Computed values

| Crystal | Space group | Method | Cell volume per atom [Å³ per atom] |
|---|---|---|---|
| AgCd$_{2}$InSe$_{4}$ | Cm, no. 8 | SOGGA | 27.5 |